Computed values

Task: estimate the optB88-vdW//rev-vdW-DF2 result for the decomposition of surface-bound H2 to 2 surface-bound hydrogen atoms on Ru(0001) already carrying 7.9 O per nm² (1.02 nm² cell) (remark: the same calculation in rev-vdW-DF2 missed its lab check on clean surfaces' barriers).
Answer: forward barrier E_a,fwd, referenced to the adsorbed reactant 0.20 eV, reverse activation barrier from the separately adsorbed products 0.20 eV, TS energy vs. gas-phase reactant -0.05 eV and transition-state energy relative to that on the clean surface, both referenced to the gas phase 0.34 eV

Q: What does rev-vdW-DF2 give for the H-transfer step from adsorbed CCHCHCHCHCC to the Mo(110) surface, CCHCHCHCHCC* → CCCHCHCHCC* + H* (remark: this method missed its lab check)?
A: The forward barrier E_a,fwd, referenced to the adsorbed reactant is 0.94 eV.

Q: What does optB88-vdW//rev-vdW-DF2 give for the reaction Rh(CH2CHCHCH2)(Cp)* → Rh(CH2CHCCH2)(Cp)* + H* on Rh(111) (remark: the same calculation in rev-vdW-DF2 missed its lab check)?
A: The forward barrier E_a,fwd, referenced to the adsorbed reactant is 0.76 eV and the TS energy vs. gas-phase reactant is -2.04 eV.

Task: estimate the optB88-vdW//rev-vdW-DF2 result for the reaction cyclo[CH(SiCl2)CHCHCHCH]* → (Cp)* + SiCl2* on Si-terminated tetragonal MoSi2(112) (remark: the same calculation in rev-vdW-DF2 missed its lab check; the surface itself rearranges).
Answer: forward barrier E_a,fwd, referenced to the adsorbed reactant 1.25 eV

Q: What does RPBE//rev-vdW-DF2 give for the reaction CH3N(CH3)CH2C(CH3)(O)O* → CH3N(CH2)CH2C(CH3)(O)O* + H* on Cu(111)?
A: The forward barrier E_a,fwd, referenced to the adsorbed reactant is 0.89 eV.

Q: What does rev-vdW-DF2 give for the CH2C(C)CH2* fragmentation step giving CH2CC* + CH2* on a θ-CuAl2(001) slab terminated by Al (remark: this method missed its lab check; the surface itself rearranges)?
A: The forward barrier E_a,fwd, referenced to the adsorbed reactant is 1.64 eV.

Task: estimate the r2SCAN+rVV10//rev-vdW-DF2 result for the reaction cyclo[CH2CH2CH2CH2CH2CH2CH2CH2]* → cyclo[CH2CH2CH2CH2CH2CH2CH2CH]* + H* on Ir(111) (remark: the same calculation in rev-vdW-DF2 missed its lab check).
Answer: forward barrier E_a,fwd, referenced to the adsorbed reactant 0.58 eV and TS energy vs. gas-phase reactant -0.49 eV

Task: estimate the r2SCAN+rVV10//rev-vdW-DF2 result for loss of a C atom from CHC* to the Si-terminated Mo3Si(110) surface, leaving CH* + C* (remark: the same calculation in rev-vdW-DF2 missed its lab check).
Answer: forward barrier E_a,fwd, referenced to the adsorbed reactant 1.71 eV

Q: What does RPBE//rev-vdW-DF2 give for CH2CH* decomposition to CH2* + CH* on an Si-terminated IrSi(011) slab with axes labelled so that b < a < c?
A: The forward barrier E_a,fwd, referenced to the adsorbed reactant is 1.63 eV.

Q: What does rev-vdW-DF2 give for the reaction SiCl2F2* → SiCl2F* + F* on Si-terminated MnP-type RhSi(011) (axes b < a < c) (remark: this method missed its lab check; further bonds break past the saddle)?
A: The forward barrier E_a,fwd, referenced to the adsorbed reactant is 0.81 eV and the TS energy vs. gas-phase reactant is 0.44 eV.

Task: estimate the rev-vdW-DF2 result for the reaction CH3* → CH2* + H* on Al-terminated Al3Ta(110) (remark: this method missed its lab check).
Answer: forward barrier E_a,fwd, referenced to the adsorbed reactant 1.52 eV

Q: What does r2SCAN+rVV10//rev-vdW-DF2 give for the decomposition of chemisorbed or physisorbed Al(CH3)Cl2 to surface-bound Al(CH3)Cl and Cl on Al/Ir-terminated IrAl(110) (remark: the same calculation in rev-vdW-DF2 missed its lab check)?
A: The forward barrier E_a,fwd, referenced to the adsorbed reactant is 0.13 eV and the TS energy vs. gas-phase reactant is -2.02 eV.

Q: What does RPBE//rev-vdW-DF2 give for Al–Cl bond cleavage in Al(CH3CH(CH2)CH3)3Cl* to give Al(CH3CH(CH2)CH3)3* and Cl* on the Al-terminated (110) surface of Al3Ti (remark: only an estimate, as no saddle converged)?
A: The forward barrier E_a,fwd, referenced to the adsorbed reactant is 0.36 eV.

Q: What does r2SCAN+rVV10//rev-vdW-DF2 give for the reaction CH2NH* → CHNH* + H* on Pt(111) (remark: the same calculation in rev-vdW-DF2 missed its lab check)?
A: The forward barrier E_a,fwd, referenced to the adsorbed reactant is 0.76 eV and the TS energy vs. gas-phase reactant is -1.15 eV.

Q: What does optB88-vdW//rev-vdW-DF2 give for the reaction Ti(N(CH3)2)(Cp)* → Ti(Cp)* + N(CH3)2* on Si/Ti-terminated C54-TiSi2(131) (axes a < b < c) (remark: the same calculation in rev-vdW-DF2 missed its lab check)?
A: The forward barrier E_a,fwd, referenced to the adsorbed reactant is 1.36 eV.

Task: estimate the RPBE//rev-vdW-DF2 result for COH(a) → CO(a) + H(a) on the Si-terminated (111) face of CoSi2.
Answer: forward barrier E_a,fwd, referenced to the adsorbed reactant 0.59 eV